At the r²SCAN+rVV10 level, an Al atom (in C2H6Al; bonded to 2 C, and to 3 Rh of the surface) of the adsorbed product of the step AlMe3 → AlMe2* + Me* on bare Rh(111) (coverage 1.01 per nm²) (remark: the product may have lower forms) shows a shortest Al–C bond length of 1.95 Å, a largest bond length d(Al–C) of 2.29 Å, a shortest adsorbate–surface Al–Rh distance of 2.40 Å, a d_max(Al–Rh_surf) of 2.48 Å and a height z (z = 0 at the top heavy atom of the adsorbate-free surface) of 2.0 Å. According to r²SCAN+rVV10, an Al atom (bonded to 2 C and Cl, and to 2 O of the surface) of intact adsorbed AlMe2Cl on hydroxylated m-ZrO2(-111) at a bridging OH coverage of 4.5 nm⁻² (adsorbed at an areal density of 0.75/nm²) (remark: partly dissociated, with a bond stretched by over 18%; a bond of the surface opens) has a shortest Al–C bond length of 1.97 Å, a largest bond length d(Al–C) of 1.99 Å, an internuclear distance of the aluminum-chlorine bond of 2.61 Å, a shortest adsorbate–surface Al–O distance of 1.86 Å, a d_max(Al–O_surf) of 1.90 Å and a height z (z = 0 at the top heavy atom of the adsorbate-free surface) of 0.9 Å. At the r²SCAN+rVV10 level, an Al atom (bonded to 3 C, and to O of the surface) of intact adsorbed AlEt3 on pristine (001) facet of m-HfO2 (adsorbed at an areal density of 0.95/nm²) (remark: the surface is metastable, as it has a lower form; at best metastable, as a reacted form is lower) shows a shortest Al–C bond length of 1.97 Å, a largest bond length d(Al–C) of 2.11 Å, an Al–O bond length to the surface of 1.79 Å and a height z (z = 0 at the top heavy atom of the adsorbate-free surface) of 1.8 Å.